First-principles data

According to r2SCAN, V2Ru [I4/mmm] has a 400–700 nm absorption cross section per volume of a sphere in water in the small-particle limit of 7.0 μm²/μm³ and a 700–1350 nm absorption cross section per volume of a sphere in water in the small-particle limit of 4.1 μm²/μm³.

According to r2SCAN, VMn3Ir4 [Pmmm] has a bulk elastic modulus of 234 GPa.

According to r2SCAN, MgPtGa2 [Cmcm] (remark: metallic, and in good metals electrons carry most of the heat) has a bulk/shear modulus ratio of 3.37, a longitudinal wave velocity of 4.11 km s⁻¹, a transverse sound velocity of 1.89 km s⁻¹, an average sound velocity of 2.13 km s⁻¹, a characteristic Debye temperature Θ of 247 K and a minimum lattice thermal conductivity κ_min of 0.66 W m-1 K-1.

According to r2SCAN, MgHf3Co8 [P3m1] has a magnetic moment at the Mg site of -0.07 μB.